Compound; System; Functional; Remark; net magnetic moment (spin only) in charge state +1 [Bohr magnetons]; Shortest Si-Si distance across the vacancy in charge state +1 [Å]; Hirshfeld spin population of the most spin-polarized atom, Si, charge state +1 [Bohr magnetons]
C vacancy near the SiO2/4H-SiC interface, with SiO2 on both polar faces; SiC side of interface 1 between Si-face 4H-SiC(0001) and SiO2, depth 3.8 Å, site with bonds to 4 Si; HSE06 hybrid DFT; one site in one model; 1; 3.13; 0.32